Calculated properties

| Compound | Symmetry | Theory | Energy of mixing from CsNaPH and CsKPH in the P3m1 structure [meV/atom] |
|---|---|---|---|
| Cs3K2NaP3H3 | R3, rhombohedral | DFT-r2SCAN | -0.182 |